Simulation summary

Task: estimate the PBEsol on rescaled r²SCAN geometries result for a F interstitial defect (Fᵢ) in tetragonal MoSi₂ (molybdenum disilicide) in I4/mmm (under 1 bar of F2, if no compound forms) (remark: not checked against measurements).
Answer: log10 of the solubility in F atoms per host atom (100 °C) -38.7, log10 of the solubility in F atoms per host atom (400 °C) -23.2 and log10 of the solubility in F atoms per host atom (800 °C) -16.0

Task: estimate the RPBE on rescaled r²SCAN geometries result for a F interstitial defect (Fᵢ) in hexagonal ZrB₂ (zirconium diboride) in P6/mmm (under 1 bar of F2, if no compound forms) (remark: not checked against measurements).
Answer: log10 of the solubility in F atoms per host atom (100 °C) -49.4, log10 of the solubility in F atoms per host atom (400 °C) -29.6 and log10 of the solubility in F atoms per host atom (800 °C) -20.3

Task: estimate the RPBE on rescaled r²SCAN geometries result for interstitial F in Ni2Al3 in P-3m1 (under 1 bar of F2, if no compound forms) (remark: not checked against measurements; beyond the dilute limit, so only a formal value).
Answer: log10 of the solubility in F atoms per host atom (100 °C) 24.6, log10 of the solubility in F atoms per host atom (400 °C) 11.9 and log10 of the solubility in F atoms per host atom (800 °C) 6.1

Task: estimate the RPBE on rescaled r²SCAN geometries result for a F interstitial defect (Fᵢ) in hexagonal Ti₂AlN in P6₃/mmc (under 1 bar each of HF and H2, if no compound forms) (remark: not checked against measurements).
Answer: log10 of the solubility in F atoms per host atom (100 °C) -13.2, log10 of the solubility in F atoms per host atom (400 °C) -9.5 and log10 of the solubility in F atoms per host atom (800 °C) -7.7

Q: What does r²SCAN+rVV10 on rescaled r²SCAN geometries give for a F interstitial defect (Fᵢ) in cubic Pd (palladium) in Fm3̄m (under 1 bar of F2, if no compound forms) (remark: not checked against measurements; run without spin, though r2SCAN would give the crystal moments)?
A: The log10 of the solubility in F atoms per host atom (100 °C) is -17.6, the log10 of the solubility in F atoms per host atom (400 °C) is -11.5 and the log10 of the solubility in F atoms per host atom (800 °C) is -8.6.

Task: estimate the RPBE on rescaled r²SCAN geometries result for interstitial F in Re in P63/mmc (under 1 bar each of HF and H2, if no compound forms) (remark: not checked against measurements).
Answer: log10 of the solubility in F atoms per host atom (100 °C) -74.4, log10 of the solubility in F atoms per host atom (400 °C) -43.4 and log10 of the solubility in F atoms per host atom (800 °C) -29.0